At the GGA-PBEsol level, a neutral vacant N site (Va_N) in rhombohedral GaN₂Sc (space group R3̄m, #166) (28 atoms per supercell) shows a calculated widest gap near the Fermi level of 0.741 eV and a calculated gap between filled and empty levels of 0.000 eV.